{"formula": "Mo", "sg": "Im-3m", "case": "O migration by the interstitial mechanism", "xc": "DFT-r2SCAN", "remark": "this method missed its lab check on diffusivities; in at least one functional the barrier is too small to resolve", "classical energy barrier to three-dimensional migration (no ZPE) [eV]": 0.02, "3D migration energy barrier E_m with zero-point correction [eV]": 0.05}
{"formula": "RuAl", "sg": "Pm3̄m", "case": "Clᵢ diffusion", "xc": "r²SCAN+rVV10 on rescaled r²SCAN geometries", "remark": "not checked against measurements; the small cell strains the saddle, raising its energy", "classical energy barrier to three-dimensional migration (no ZPE) [eV]": 1.46, "ZPE-corrected 3D migration barrier (ZPE from r2SCAN) [eV]": 1.45}
{"formula": "Ru₂Al₃", "sg": "I4/mmm", "case": "Nᵢ diffusion", "xc": "RPBE on rescaled r²SCAN geometries", "remark": "not checked against measurements; reaching this path from the most stable site may cost more", "classical energy barrier to three-dimensional migration (no ZPE) [eV]": 2.08, "ZPE-corrected 3D migration barrier (ZPE from r2SCAN) [eV]": 2.05}
{"formula": "Rh", "sg": "Fm-3m", "case": "B migration by the interstitial mechanism", "xc": "PBEsol on rescaled r²SCAN geometries", "remark": "the same calculation in r2SCAN missed its lab check on diffusivities", "classical energy barrier to three-dimensional migration (no ZPE) [eV]": 2.34, "ZPE-corrected 3D migration barrier (ZPE from r2SCAN) [eV]": 2.31}
{"formula": "NbAl₃", "sg": "I4/mmm", "case": "Fᵢ diffusion", "xc": "r²SCAN+rVV10 on rescaled r²SCAN geometries", "remark": "not checked against measurements; a lower path may have been missed; the barrier differs much at the rougher settings that chose the path", "classical energy barrier to three-dimensional migration (no ZPE) [eV]": 1.20, "ZPE-corrected 3D migration barrier (ZPE from r2SCAN) [eV]": 1.19}
{"formula": "Al", "sg": "Fm-3m", "case": "N migration by the interstitial mechanism", "xc": "PBEsol on rescaled r²SCAN geometries", "remark": "the same calculation in r2SCAN missed its lab check on diffusivities", "classical energy barrier to three-dimensional migration (no ZPE) [eV]": 0.93, "ZPE-corrected 3D migration barrier (ZPE from r2SCAN) [eV]": 0.89}
{"formula": "Ni3Al", "sg": "Pm-3m", "case": "H migration by the interstitial mechanism", "xc": "RPBE on rescaled r²SCAN geometries", "remark": "not checked against measurements; run without spin, though r2SCAN would give the crystal moments", "classical energy barrier to three-dimensional migration (no ZPE) [eV]": 1.05, "ZPE-corrected 3D migration barrier (ZPE from r2SCAN) [eV]": 1.09}
{"formula": "Ir", "sg": "Fm3̄m", "case": "Nᵢ diffusion", "xc": "r²SCAN+rVV10 on rescaled r²SCAN geometries", "remark": "the same calculation in r2SCAN missed its lab check on diffusivities", "classical energy barrier to three-dimensional migration (no ZPE) [eV]": 2.28, "ZPE-corrected 3D migration barrier (ZPE from r2SCAN) [eV]": 2.23}
{"formula": "RhAl", "sg": "Pm3̄m", "case": "Hᵢ diffusion", "xc": "PBEsol on rescaled r²SCAN geometries", "remark": "not checked against measurements", "classical energy barrier to three-dimensional migration (no ZPE) [eV]": 0.37, "ZPE-corrected 3D migration barrier (ZPE from r2SCAN) [eV]": 0.38}
{"formula": "IrO2", "sg": "P42/mnm", "case": "H migration by the interstitial mechanism", "xc": "DFT-r2SCAN", "remark": "not checked against measurements", "classical energy barrier to three-dimensional migration (no ZPE) [eV]": 1.77, "3D migration energy barrier E_m with zero-point correction [eV]": 1.69}
{"formula": "TaC", "sg": "Fm3̄m", "case": "Bᵢ diffusion", "xc": "DFT-r2SCAN", "remark": "not checked against measurements", "classical energy barrier to three-dimensional migration (no ZPE) [eV]": 1.28, "3D migration energy barrier E_m with zero-point correction [eV]": 1.27}
{"formula": "TiSi", "sg": "Pnma", "case": "Hᵢ diffusion", "xc": "PBEsol on rescaled r²SCAN geometries", "remark": "not checked against measurements", "classical energy barrier to three-dimensional migration (no ZPE) [eV]": 0.87, "ZPE-corrected 3D migration barrier (ZPE from r2SCAN) [eV]": 0.89}
{"formula": "Ni₂Al₃", "sg": "P3̄m1", "case": "Hᵢ diffusion", "xc": "PBEsol on rescaled r²SCAN geometries", "remark": "not checked against measurements", "classical energy barrier to three-dimensional migration (no ZPE) [eV]": 0.69, "ZPE-corrected 3D migration barrier (ZPE from r2SCAN) [eV]": 0.64}
{"formula": "Pt", "sg": "Fm3̄m", "case": "Bᵢ diffusion", "xc": "RPBE on rescaled r²SCAN geometries", "remark": "the same calculation in r2SCAN missed its lab check on diffusivities; run without spin, though r2SCAN would give the crystal moments", "classical energy barrier to three-dimensional migration (no ZPE) [eV]": 1.16, "ZPE-corrected 3D migration barrier (ZPE from r2SCAN) [eV]": 1.15}
{"formula": "HfN", "sg": "Fm3̄m", "case": "Fᵢ diffusion", "xc": "DFT-r2SCAN", "remark": "not checked against measurements", "classical energy barrier to three-dimensional migration (no ZPE) [eV]": 1.87, "3D migration energy barrier E_m with zero-point correction [eV]": 1.84}
{"formula": "Ag", "sg": "Fm3̄m", "case": "Hᵢ diffusion", "xc": "PBEsol on rescaled r²SCAN geometries", "remark": "the same calculation in r2SCAN missed its lab check on activation energies", "classical energy barrier to three-dimensional migration (no ZPE) [eV]": 0.26, "ZPE-corrected 3D migration barrier (ZPE from r2SCAN) [eV]": 0.32}
{"formula": "Fe", "sg": "Im3̄m", "case": "Hᵢ diffusion, FM", "xc": "PBEsol on rescaled RPBE geometries", "remark": "the same calculation in RPBE missed its lab check on activation energies", "classical energy barrier to three-dimensional migration (no ZPE) [eV]": 0.09, "migration energy E_m for three-dimensional diffusion including RPBE ZPE [eV]": 0.04}
{"formula": "CuAl₂", "sg": "I4/mcm", "case": "Bᵢ diffusion", "xc": "PBEsol on rescaled r²SCAN geometries", "remark": "not checked against measurements", "classical energy barrier to three-dimensional migration (no ZPE) [eV]": 1.61, "ZPE-corrected 3D migration barrier (ZPE from r2SCAN) [eV]": 1.58}
{"formula": "TiSi₂", "sg": "Fddd", "case": "Bᵢ diffusion", "xc": "RPBE on rescaled r²SCAN geometries", "remark": "not checked against measurements", "classical energy barrier to three-dimensional migration (no ZPE) [eV]": 1.84, "ZPE-corrected 3D migration barrier (ZPE from r2SCAN) [eV]": 1.81}
{"formula": "Ni3Si", "sg": "Pm-3m", "case": "O migration by the interstitial mechanism", "xc": "PBEsol on rescaled r²SCAN geometries", "remark": "not checked against measurements", "classical energy barrier to three-dimensional migration (no ZPE) [eV]": 0.69, "ZPE-corrected 3D migration barrier (ZPE from r2SCAN) [eV]": 0.62}
{"formula": "IrSi", "sg": "Pnma", "case": "Hᵢ diffusion", "xc": "PBEsol on rescaled r²SCAN geometries", "remark": "not checked against measurements", "classical energy barrier to three-dimensional migration (no ZPE) [eV]": 0.44, "ZPE-corrected 3D migration barrier (ZPE from r2SCAN) [eV]": 0.49}
{"formula": "TiN", "sg": "Fm-3m", "case": "B migration by the interstitial mechanism", "xc": "RPBE on rescaled r²SCAN geometries", "remark": "not checked against measurements", "classical energy barrier to three-dimensional migration (no ZPE) [eV]": 1.06, "ZPE-corrected 3D migration barrier (ZPE from r2SCAN) [eV]": 1.05}
{"formula": "Pd", "sg": "Fm3̄m", "case": "Clᵢ diffusion", "xc": "DFT-r2SCAN", "remark": "not checked against measurements; run without spin, though r2SCAN would give the crystal moments", "classical energy barrier to three-dimensional migration (no ZPE) [eV]": 0.37, "3D migration energy barrier E_m with zero-point correction [eV]": 0.36}
{"formula": "TaN", "sg": "P6̄m2", "case": "Hᵢ diffusion", "xc": "r²SCAN+rVV10 on rescaled r²SCAN geometries", "remark": "not checked against measurements", "classical energy barrier to three-dimensional migration (no ZPE) [eV]": 2.59, "ZPE-corrected 3D migration barrier (ZPE from r2SCAN) [eV]": 2.58}